gas-phase reaction RuCl2(CO)3 + CH3OH → Ru(CH3O)Cl(CO)3 + HCl / ωB97M-V//ωB97X-D3(BJ) (ωB97X-V for some structures) (remark: this method missed its lab check on activation energies; the saddle lies below the separated products) / activation enthalpy at 298 K (from separated reactants, singlet path) 16.5 kJ/mol